The reaction [C5H9O2]* + HfCl4 → Cl* + [C5H9O2]HfCl3* at a full inhibitor layer of pivalic acid (bound by tBuCOOH + OH* → C5H9O2* + H2O; 3.3 per nm²), less one molecule per cell, on amorphous HfO2 with 6.7×10¹⁴ OH/cm² (10 Pa gas pressure, 1.19 nm² cell) was studied in transition-state theory on r2SCAN+rVV10 (remark: not checked against measurements; from a constrained structure, not a true saddle; one patch of a glass that a learned potential made; the true top may be higher; with estimated vibrations), where its log10 of the pre-exponential factor for the reaction from the adsorbed state in s⁻¹ at 250 °C equals 13.1.
The reaction Mo(CO)6 → Mo(CO)5* + CO on α-cristobalite SiO2(101) with 4.9 OCH3 per nm² (1.63 nm² cell) was studied in ωB97M-V//r2SCAN+rVV10 (remark: r2SCAN+rVV10 missed its lab check on barriers), where its ΔE‡ relative to the separated reactants equals 0.72 eV.
Within transition-state theory on rev-vdW-DF2//r2SCAN+rVV10, the reaction N-H* + Ru(dmbd)(CO)3 → N-Ru(CO)3(dmbd·H)* (Ru(dmbd)(CO)3 = tricarbonyl(2,3-dimethylbutadiene)ruthenium) on TiN(111) with NH adsorbed at full coverage in the would-be N positions of the next layer (10 Pa gas pressure, 0.93 nm² cell) (remark: this method missed its lab check on sticking probabilities; a structure isn't fully relaxed; crowded by its periodic images; the path was followed in a higher electronic state; the product can fall back, so it assumes a further step that takes 1 s; with estimated vibrations) is found to have a log10 of the site-normalized net reaction rate in s⁻¹ at 150 °C, with competing channels neglected of -22.5, a log10 of the site-normalized net reaction rate in s⁻¹ at 250 °C, with competing channels neglected of -20.7, a log10 of the site-normalized net reaction rate in s⁻¹ at 350 °C, with competing channels neglected of -19.4 and a log10 of the site-normalized net reaction rate in s⁻¹ at 450 °C, with competing channels neglected of -18.5.
Within transition-state theory on rev-vdW-DF2//r2SCAN+rVV10, the reaction Al(iBu)3 → Al(iBu)2* + iBu* (Al(iBu)3 = triisobutylaluminium) at a full inhibitor layer of butanethiol (bound by BuSH → C4H9S* + ½ H2; 6.1 per nm²) on clean W(110) surface (10 Pa gas pressure, 1.48 nm² cell) (remark: not checked against measurements; from a constrained structure, not a true saddle; the final products' energy is unknown; with estimated vibrations) is found to have a log10 of the site-normalized net reaction rate in s⁻¹ at 150 °C, with competing channels neglected of -136.1, a log10 of the site-normalized net reaction rate in s⁻¹ at 250 °C, with competing channels neglected of -110.8 and a log10 of the site-normalized net reaction rate in s⁻¹ at 350 °C, with competing channels neglected of -93.6.